DFT results

According to r²SCAN0, HfSnO₄ (space group P4̄m2, #115) has a calculated smallest direct gap of 4.560 eV. According to DFT (PBE), SrSnHfTiO6 (space group F-43m) has a calculated smallest direct gap of 2.576 eV. At the DFT (PBEsol) level, Ga₂AsCl (space group Pmn2₁, #31) shows a calculated smallest direct gap of 0.974 eV. According to DFT (r2SCAN), BaSrHf₂O₆ (space group P4/mmm, #123) (uniaxial strain ε = +1% along [110]) has a calculated smallest direct gap of 4.450 eV.